Computed values

Cs2GeBr6 in Fm-3m, no. 225; PBEsol; Hill-averaged shear modulus GH 6.12 GPa; Hill-averaged Young's modulus 15.50 GPa; elastic tensor component C11 16.74 GPa; elastic tensor component C12 8.15 GPa; elastic tensor component C44 7.77 GPa
Zr2Ti2C3N in R-3m, no. 166; PET-OMAD-S (machine-learned potential); Hill-averaged shear modulus GH 167.7 GPa; Hill-averaged Young's modulus 405.3 GPa; elastic tensor component C11 454.2 GPa; elastic tensor component C12 120.1 GPa; elastic tensor component C13 127.4 GPa; elastic tensor component C33 425.1 GPa